Computed values

We ran r2SCAN+rVV10 on a gain peak (mostly the O-H stretch of OH bonded to Si) in the infrared difference spectrum (after less before, reacting groups only, field normal to the surface, 20 cm-1 line width) of the step O-SiMe3* + WF6 → O-WF5* + SiMe3F (earlier: SiMe3(NMe2) binds at O-H and loses NMe2 as HNMe2) on α-cristobalite SiO2(101) with 4.9 single silanols per nm² (1.6 nm² cell) (remark: not checked against measurements; the product may have lower forms) and found that its infrared intensity gained (per cell, as that of one line of the same height) is 53 km/mol.